Calculated properties

At the HSE06 level, CsAgTe (space group Cmcm) shows a computed band gap Eg of 2.5 eV.

At the HSE06 level, ordered BeSe0.6S0.4 (space group Cmc2_1) shows a computed band gap Eg of 4.3 eV.